Computed values

RPBE ΔSCF on r2SCAN+rVV10 geometries predicts that an As atom (bonded to 3 Pt of the surface) of reacted AsH3 (split into As (on Pt) and 3 × H (on Pt)) on bare Pt(111) (coverage 0.94 per nm²) (remark: not checked against measurements; other products may be lower) has a work-function-corrected As 3d5/2 binding energy shift vs. As with 3 bonded H neighbours in AsH<sub>3</sub> vapour (Φ of the adsorbate-free surface added) of -2.29 eV.

HSE06 ΔSCF on r2SCAN+rVV10 geometries predicts that a surface As atom (bonded to 3 Ga, and to Mo of the adsorbate; 0.2 Å below the adsorbate-free surface's top heavy atom) beside intact adsorbed MoF6 on bare GaAs(110) (coverage 0.74 per nm²) (remark: its lab check passed, but had no case like this) has an As 3d5/2 core-level shift with respect to the substrate line of 0.35 eV.

r2SCAN ΔSCF on r2SCAN+rVV10 geometries gives a surface As atom (bonded to 2 Ga and In, and to Hf of the adsorbate; 0.5 Å below the adsorbate-free surface's top heavy atom) beside intact adsorbed HfCl4 on bare, unpassivated (110) In<sub>0.5</sub>Ga<sub>0.5</sub>As (coverage 0.69 per nm²) (remark: its lab check passed, but had no case like this; the alloy is an ordered stand-in) an As 3d5/2 core-level shift with respect to the substrate line of 0.24 eV, an As 3d5/2 initial-state shift vs. the substrate line of 0.08 eV and a final-state relaxation term in BE(As 3d5/2) − BE(substrate As 3d5/2) of 0.16 eV.

PBEsol ΔSCF on r2SCAN+rVV10 geometries predicts that a surface As atom (bonded to 3 In, and to Mo of the adsorbate; 0.4 Å below the adsorbate-free surface's top heavy atom) beside the adsorbed product of the step MoO2Cl2 → MoO2Cl* + Cl* on bare, unpassivated (110) InAs (coverage 0.64 per nm²) (remark: its lab check passed, but had no case like this; the product may have lower forms) has an As 3d5/2 core-level shift with respect to the substrate line of 0.48 eV.